Ti2Ni3Cu (P-3m1), (11-20) surface, 8.3 Å film / r2SCAN+rVV10 / density of states within about 0.2 eV of the Fermi level: 0.844 states/eV per atom
V5Sb4 (I4/m, #87), (1 1 0) slab, t_film = 6.9 Å / r2SCAN+D3(BJ)+SOC / work function: 4.45 eV
MgZn7S5Se3 (Cm), As substituting for S (site 3 of 5), 1 in 10 / PBEsol (remark: doubtful) / theoretical widest gap near the Fermi level: 1.114 eV
FeRhCoGa (F-43m, #216) / r2SCAN / largest spin moment on one atom: 3.221 μB